Simulation summary

At the r2SCAN+rVV10 level, C$_{4}$H$_{2}$ClF$_{6}$N$_{3}$O (No. 2) shows an average atomic basin volume of carbon from Bader analysis of 4.8 Å³, an average atomic basin volume of hydrogen from Bader analysis of 2.8 Å³, an average atomic basin volume of oxygen from Bader analysis of 16.0 Å³, an average atomic basin volume of nitrogen from Bader analysis of 12.9 Å³, an average atomic basin volume of chlorine from Bader analysis of 29.4 Å³ and an average atomic basin volume of fluorine from Bader analysis of 14.8 Å³.

At the DFT (r2SCAN) level, lutetium scandium sulfide (Lu$_{2}$Sc$_{3}$S$_{6}$) (No. 12) shows an average atomic basin volume of lutetium from Bader analysis of 13.7 Å³, an average atomic basin volume of scandium from Bader analysis of 10.6 Å³ and an average atomic basin volume of sulfur from Bader analysis of 26.6 Å³.

According to r2SCAN+rVV10, PbGeS3 (P21/c) has an average atomic basin volume of lead from Bader analysis of 26.4 Å³, an average atomic basin volume of germanium from Bader analysis of 12.6 Å³ and an average atomic basin volume of sulfur from Bader analysis of 28.4 Å³.

At the DFT (r2SCAN) level, titanium iridium carbide (Ti$_{6}$IrC$_{4}$) (No. 63) shows an average atomic basin volume of titanium from Bader analysis of 8.9 Å³, an average atomic basin volume of iridium from Bader analysis of 25.4 Å³ and an average atomic basin volume of carbon from Bader analysis of 13.1 Å³.

According to DFT (r2SCAN), the Y-Ni-Ga compound YNi$_{3}$Ga$_{2}$ (No. 191) has an average atomic basin volume of yttrium from Bader analysis of 15.1 Å³, an average atomic basin volume of nickel from Bader analysis of 14.9 Å³ and an average atomic basin volume of gallium from Bader analysis of 13.9 Å³.

According to r2SCAN+U, CrSb(PO4)2 (P21/m) has an average atomic basin volume of chromium from Bader analysis of 8.1 Å³, an average atomic basin volume of antimony from Bader analysis of 17.4 Å³, an average atomic basin volume of phosphorus from Bader analysis of 2.8 Å³ and an average atomic basin volume of oxygen from Bader analysis of 14.4 Å³.

According to DFT (r2SCAN), the Pd-Cu-Zn compound PdCuZn$_{3}$ (No. 62) has an average atomic basin volume of palladium from Bader analysis of 17.2 Å³, an average atomic basin volume of copper from Bader analysis of 12.8 Å³ and an average atomic basin volume of zinc from Bader analysis of 12.3 Å³.

At the r2SCAN+rVV10 level, C$_{10}$H$_{12}$CdN$_{2}$O$_{8}$S$_{2}$ (No. 14) shows an average atomic basin volume of nitrogen from Bader analysis of 14.4 Å³, an average atomic basin volume of hydrogen from Bader analysis of 4.4 Å³, an average atomic basin volume of cadmium from Bader analysis of 14.9 Å³, an average atomic basin volume of carbon from Bader analysis of 10.3 Å³, an average atomic basin volume of oxygen from Bader analysis of 17.3 Å³ and an average atomic basin volume of sulfur from Bader analysis of 5.1 Å³.